Computed values

EI fragmentation pathway WH + e⁻ → W⁺ + H + 2e⁻ (gas phase)
functional: CCSD(T)//ωB97X-D3(BJ)
remark: not checked against measurements; includes a large, rough spin-orbit shift
thermochemical threshold at 0 K: 10.44 eV

gas-phase dissociative electron attachment e⁻ + Te(iPr)Cl → TeCl + iPr⁻
functional: CCSD(T)//ωB97X-D3(BJ)
remark: not checked against measurements
thermochemical threshold at 0 K: 2.36 eV

the gas-phase dissociative ionization e⁻ + GeBrI3 → GeI3 + Br⁺ + 2 e⁻
functional: CCSD(T)//ωB97X-D3(BJ)
remark: not checked against measurements
thermochemical threshold at 0 K: 14.59 eV

H⁻ formation from gaseous Si<sub>2</sub>H<sub>5</sub>Cl by electron-induced ion-pair dissociation, leaving a rearranged SiH<sub>2</sub>ClSiH<sub>2</sub>⁺ fragment, parent molecule: chlorodisilane
functional: B2GP-PLYP-D3(BJ)//ωB97X-D3(BJ)
remark: not checked against measurements
thermochemical threshold at 0 K: 10.39 eV

gas-phase dissociative electron attachment e⁻ + BMeCl → BCl⁻ + CH3
functional: PBE0-D3(BJ)//ωB97X-D3(BJ)
remark: not checked against measurements
thermochemical threshold at 0 K: 2.92 eV

the gas-phase dissociative ionization e⁻ + VOF3 → VF3 + O⁺ + 2 e⁻
functional: r²SCAN-D4//ωB97X-D3(BJ)
remark: not checked against measurements
thermochemical threshold at 0 K: 19.98 eV

the gas-phase dissociative electron attachment e⁻ + SO(OH) → S(OH)⁻ + O
functional: r²SCAN-D4//ωB97X-D3(BJ)
remark: not checked against measurements
thermochemical threshold at 0 K: 3.68 eV

gas-phase ion-pair formation e⁻ + GaBr3(NHMe2) → GaBr2(NHMe2)⁺ + Br⁻ + e⁻
functional: PBE0-D3(BJ)//ωB97X-D3(BJ)
remark: not checked against measurements
thermochemical threshold at 0 K: 6.87 eV

dissociation of an isolated SiHFBrI molecule into SiFBrI and H⁻ upon capture of a free electron
functional: PBE0-D3(BJ)//ωB97X-D3(BJ)
remark: not checked against measurements
thermochemical threshold at 0 K: 3.01 eV

the gas-phase dissociative ionization e⁻ + BHI → BH⁺ + I + 2 e⁻
functional: B2GP-PLYP-D3(BJ)//ωB97X-D3(BJ)
remark: not checked against measurements
thermochemical threshold at 0 K: 12.41 eV

OH⁻ formation from InH<sub>2</sub>(OH) by gas-phase DEA with loss of neutral InH<sub>2</sub>
functional: ωB97M-V//ωB97X-D3(BJ)
remark: not checked against measurements
thermochemical threshold at 0 K: 2.22 eV

EI fragmentation pathway SiBr + e⁻ → Si⁺ + Br + 2e⁻ (gas phase)
functional: ωB97M-V//ωB97X-D3(BJ)
remark: not checked against measurements
thermochemical threshold at 0 K: 11.62 eV

gas-phase dissociative electron attachment e⁻ + LuMe3 → LuMe2 + CH3⁻
functional: PBE0-D3(BJ)//ωB97X-D3(BJ)
remark: not checked against measurements
thermochemical threshold at 0 K: 2.78 eV

the gas-phase dissociative ionization e⁻ + Co(SiH3)(CO)4 → Co(CO)4⁺ + SiH3 + 2 e⁻
functional: B2GP-PLYP-D3(BJ)//ωB97X-D3(BJ)
remark: not checked against measurements; the double hybrid and the other functionals disagree; a ground state's spin is unsure
thermochemical threshold at 0 K: 12.05 eV

the gas-phase dissociative ionization e⁻ + Si(NHSiMe3) → Si⁺ + NHSiMe3 + 2 e⁻
functional: r²SCAN-D4//ωB97X-D3(BJ)
remark: not checked against measurements
thermochemical threshold at 0 K: 12.78 eV

gas-phase dissociative electron attachment e⁻ + SbEt → Sb⁻ + C2H5
functional: PBE0-D3(BJ)//ωB97X-D3(BJ)
remark: not checked against measurements
thermochemical threshold at 0 K: 0.88 eV